orthorhombic manganese phosphide was studied in DFT (r2SCAN), where its plasma frequency ωp equals 2.59 eV, its √⟨v_F²⟩ equals 2.61 ×10⁵ m/s, its electrical resistivity times electron MFP equals 20.1 ×10⁻¹⁶ Ω m², its ħω_p,min equals 2.38 eV, its largest intraband plasma frequency equals 2.83 eV and its ρλ along the most favorable axis equals 17.9 ×10⁻¹⁶ Ω m². Cs₂PbO₃ (space group Cmcm) was studied in DFT (r2SCAN), where its bulk-to-shear modulus ratio equals 3.33, its longitudinal sound velocity equals 3.04 km s⁻¹, its transverse elastic wave velocity vt equals 1.41 km s⁻¹, its Debye sound velocity vD equals 1.59 km s⁻¹, its TD equals 167 K and its theoretical minimum κL equals 0.41 W/m-K. Ba₂MgAlTe₅ (space group Cmc2₁) was studied in r²SCAN+rVV10, where its nearest-neighbour bond length d(Al–Te) equals 2.58 Å, its nearest-neighbour bond length d(Mg–Te) equals 2.82 Å and its nearest-neighbour bond length d(Ba–Te) equals 3.41 Å. Zr2GaP (space group Cmcm) was studied in DFT (r2SCAN), where its imaginary part of the dielectric constant due to interband transitions at 0.5 eV equals 54, its imaginary part of the dielectric constant due to interband transitions at 0.75 eV equals 37, its imaginary part of the dielectric constant due to interband transitions at 1 eV equals 25, its imaginary part of the dielectric constant due to interband transitions at 1.25 eV equals 20, its imaginary part of the dielectric constant due to interband transitions at 1.5 eV equals 17 and its imaginary part of the dielectric constant due to interband transitions at 2 eV equals 15. LaRh3BAs (space group Cmcm) was studied in DFT (r2SCAN), where its formation energy from the elements equals -0.80 eV per atom. K₂MgCl₄ (space group I4/mmm) was studied in DFT (r2SCAN), where its r²SCAN energy gap without spin-orbit interaction equals 5.80 eV. C18H10N2O (space group P-1) was studied in r²SCAN+rVV10, where its mean Bader atomic volume of carbon equals 10.4 Å³, its mean Bader atomic volume of hydrogen equals 6.4 Å³, its mean Bader atomic volume of oxygen equals 13.3 Å³ and its mean Bader atomic volume of nitrogen equals 22.5 Å³. Within DFT (r2SCAN), NdMg₂Ag (space group Fm3̄m) is found to have an imaginary part of the dielectric constant due to interband transitions at 0.5 eV of 54, an imaginary part of the dielectric constant due to interband transitions at 0.75 eV of 35, an imaginary part of the dielectric constant due to interband transitions at 1 eV of 26, an imaginary part of the dielectric constant due to interband transitions at 1.25 eV of 22, an imaginary part of the dielectric constant due to interband transitions at 1.5 eV of 20 and an imaginary part of the dielectric constant due to interband transitions at 2 eV of 14. LiCuO (space group I4/mmm) was studied in DFT (r2SCAN), where its r²SCAN energy gap without spin-orbit interaction equals 1.49 eV. Within DFT (r2SCAN), Au₆ZnSb (space group P4/mmm) is found to have a L* value of 86, a colour parameter a* of 2, a CIELAB b* of 7 and a CIELAB chroma of 7. K₃B₃O₄(OH)₄·2H₂O (space group Cmc2₁) was studied in DFT (r2SCAN), where its bulk-to-shear modulus ratio equals 2.47, its longitudinal sound velocity equals 5.11 km s⁻¹, its transverse elastic wave velocity vt equals 2.62 km s⁻¹, its Debye sound velocity vD equals 2.94 km s⁻¹, its TD equals 407 K and its theoretical minimum κL equals 1.2 W/m-K. Within DFT (r2SCAN), Rb₃Sc(BO₃)₂ (space group P3̄m1) is found to have an average QTAIM charge of Rb of 0.84 e, an average QTAIM charge of Sc of 2.17 e, an average QTAIM charge of B of 2.39 e and an average QTAIM charge of O of -1.58 e.